First-principles data

tetragonal Co1 Ir1 Mn2 Pt4 (P4/mmm), (2,2) superlattice by DFT (PBEsol) (remark: not the ground state) => magnetic moment per atom 1.1 μB per atom
orthorhombic Co2 Ir3 Zn3 (Pmmn), (2,2) superlattice by DFT (r2SCAN) => magnetic moment per atom 0.5 μB per atom